First-principles data

At the HSE06 level, Sn₃TeI₂Br₂ (#164) shows a theoretical band gap Eg of 1.54 eV.

At the GW (G0W0 from r2SCAN) level, Cs₂TiN₂ (#72) (start: r²SCAN) shows a theoretical band gap Eg of 2.17 eV.

According to r²SCAN, SrRu₂P₂ (#139) has a bulk resistivity at room temperature of 23.1 μΩ-cm.

According to r²SCAN, barium tellurite (#11) has a clamped-ion dielectric permittivity ε(∞) of 3.64, a lowest optical phonon frequency at Γ of 55 1/cm and a highest zone-centre vibrational frequency including the LO shift of 763 1/cm.